crystal	symmetry	system	experiment	functional	remark	result
ZrCuSiP	P4/nmm	-	-	LDA	-	formation energy -0.83 eV atom⁻¹
Hf-Zr-Rh compound HfZr2Rh	P4/mmm	-	-	PBEsol+DMFT	-	max. long-lived d moment (PM state) 0.073 Bohr magnetons; largest unscreened (instantaneous) d-shell local moment 1.226 Bohr magnetons; quasiparticle mass enhancement 1/Z 1.024
TaW2Si6	C222	-	-	TPSS	-	electronic DOS in a window of about ±0.2 eV centered on the Fermi energy 0.240 states/eV per atom
Y2ScInN4 (yttrium scandium indium nitride)	Pmmm	at a pressure of 5 GPa	-	LDA	-	calculated bandgap energy 0.60 eV
TiW	P4/nmm	-	-	r2SCAN	-	atomic volume 16.4 Å3/atom
ZrCoGe (zirconium cobalt germanide)	P4/nmm	-	-	HSE06	-	electronic DOS in a window of about ±0.2 eV centered on the Fermi energy 0.581 states/eV per atom; Hill shear modulus 96.22 GPa; Young's modulus E in the Hill approximation 242.5 GPa; C11 252.8 GPa; C12 146.2 GPa; C13 100.3 GPa
KAuC2 (potassium gold carbide)	P42/mmc	-	-	PBEsol	-	calculated smallest direct gap 1.866 eV
ordered CdS0.25Se0.75	P-43m	-	-	PBEsol	without LO-TO splitting	highest phonon wavenumber at q = 0 (without LO–TO splitting) 256 cm^-1
zinc oxide	P3m1	-	ZnO (phase not stated): band gap 3.4 eV (intrinsic, undoped)	HSE06	-	calculated bandgap energy 2.32 eV
BeZnTe2 (beryllium zinc telluride)	Pmn21	uniaxial [001] strain of +2.4%	-	r2SCAN+D3(BJ)-ATM	-	calculated smallest direct gap 2.387 eV
Sn2SiGeO8	I-4m2	-	-	LDA	-	atomic volume 11.0 Å3/atom
YSc3Ge4 (yttrium scandium germanide)	Cm	-	-	AM05	-	atomic volume 19.6 Å3/atom
BaMoAsO6	P312	-	-	LAK	doubtful: it includes the strain energy of another functional's geometry	formation energy -2.25 eV atom⁻¹
LiBiW2O8 (lithium bismuth tungsten oxide)	I-4	-	-	WC	-	calculated smallest direct gap 3.288 eV
MgHg2BeTe4	P-4m2	-	-	r2SCAN+SOC	-	calculated bandgap energy 0.79 eV
D019 Mn3Ge	-	-	Mn3Ge (D0_22, I4/mmm): saturation moment per atom 0.23 μB (298 K, composition Mn3.4Ge)	r2SCAN	-	total magnetic moment per atom 2.60 μ_B/atom
eta-Ti3N2	-	-	-	revTPSS	-	electronic DOS in a window of about ±0.2 eV centered on the Fermi energy 0.484 states/eV per atom
MgB2C2	Pnnm	at a pressure of 10 GPa	-	PBEsol	-	calculated bandgap energy 0.83 eV
KGeO6I	P312	+2.4% uniaxial strain along [1-100]	-	r2SCAN	-	static εr 7.0
Hf-Pd-Zn compound HfPdZn2	F-43m	-	-	HSE06	without LO-TO splitting	highest phonon wavenumber at q = 0 (without LO–TO splitting) 182 cm^-1
V-Ir compound V3Ir5	Amm2	-	-	PBEsol	-	atomic volume 13.5 Å3/atom
In5P4Sb	I-4m2	-2% biaxial strain in the (001) plane	-	HSE06	-	calculated smallest direct gap 0.717 eV
CaIr2SiGe	I4mm	-	-	PET-OMat-S (machine-learned potential)	-	lowest zone-center optical phonon frequency (negative if imaginary) 117.7 cm^-1
Nb-Ir compound Nb5Ir	Cmmm	-	-	LDA	-	formation energy -0.25 eV atom⁻¹
LaYTa2O8 (lanthanum yttrium tantalum oxide)	P2	biaxially strained by -2.4% in the (001) plane	-	r2SCAN	-	maximum first-shell bond length around tantalum 2.255 angstrom; strain component in the direction normal to (001) 1.888 %
Ti2NiGa	P4/mmm	-	-	r2SCAN	-	atomic volume 14.3 Å3/atom
LaRh2Zn4	I4/mmm	-	-	r2SCAN+SOC	-	atomic volume 16.3 Å3/atom
Ti-Li-Al compound Ti3LiAl2	Cmmm	-	-	HSE12s	without LO-TO splitting	highest phonon wavenumber at q = 0 (without LO–TO splitting) 429 cm^-1
BaCaBiAsO6	R3	-	-	SOGGA11	-	average electronic part of the relative permittivity 5.397; isotropically averaged refractive index n(λ → ∞) 2.323; refractive index difference ne − no -0.102
Mg2CdHgSSe3	Amm2	-	-	LAK	-	CBM effective mass 0.18 m0
L12 Pt3Sn	Pm-3m	-	-	HSE12s	-	electronic DOS in a window of about ±0.4 eV centered on the Fermi energy 0.246 states/eV per atom
Zn2OS	I-42d	-2.4% biaxial strain in the (100) plane	-	BEEF-vdW	-	strain energy 5.900 meV atom⁻¹; ⟨σ∥⟩ (tension positive) -2.462 GPa